DFT results

At the DFT (PBE) level, indium at the palladium position in beta-ZnPd (P4/mmm) (1 in 16) shows a DOS within ~0.4 eV of EF of 0.286 states/eV per atom. At the DFT (PBEsol) level, SrCuO2 (Cmcm) shows a DOS within ~0.4 eV of EF of 0.172 states/eV per atom. At the r2SCAN meta-GGA level, In4NPAs2 (P1) (remark: doubtful: the average over energy may be far from the value at the Fermi level itself, and can even change the other way) shows a DOS within ~0.4 eV of EF of 0.066 states/eV per atom. According to rSCAN, phosphorus at the selenium position in PtSSe (P21/m) (25% P) (remark: doubtful: the average over energy may be far from the value at the Fermi level itself, and can even change the other way) has a DOS within ~0.4 eV of EF of 0.182 states/eV per atom. At the DFT (PBEsol) level, neutral antisite germanium on the niobium sublattice in niobium digermanide (NbGe2) (P3212) (27-atom cell) (remark: doubtful: the average over energy may be far from the value at the Fermi level itself, and can even change the other way) shows a DOS within ~0.4 eV of EF of 0.370 states/eV per atom. At the DFT (PBEsol) level, a neutral vacant nickel site in TiNiSi2 (P4/mmm) (32-atom cell) shows a DOS within ~0.4 eV of EF of 0.474 states/eV per atom. At the r2SCAN meta-GGA level, sulfur at the carbon position in ScTaC2 (R-3m) (1 in 14) shows a DOS within ~0.4 eV of EF of 0.141 states/eV per atom. At the DFT (PBEsol) level, Ti2CN (R-3m) shows a DOS within ~0.4 eV of EF of 0.317 states/eV per atom. At the DFT (PBE) level, B1 zinc sulphide (remark: doubtful) shows a DOS within ~0.4 eV of EF of 0.089 states/eV per atom. According to AM05, a neutral Si vacancy (site 2 of 4) in SnSi4C3Ge2 (Cm) (30-atom cell) has a DOS within ~0.4 eV of EF of 0.194 states/eV per atom. At the DFT (PBEsol) level, Ta substituting for Cr in BaSrCr2O6 (Fm-3m) (1 in 8) (remark: doubtful) shows a DOS within ~0.4 eV of EF of 0.471 states/eV per atom and an electron spin polarization in an energy window around EF of 15.57 %. At the PW91 level, Li3Ga2 (R-3m) shows a DOS within ~0.4 eV of EF of 0.179 states/eV per atom.